DFT results

[r2SCAN+rVV10] MnNiCl2I2 in Cm, +2.4% uniaxial strain along [001]: maximum site-projected spin moment = 4.479 μ_B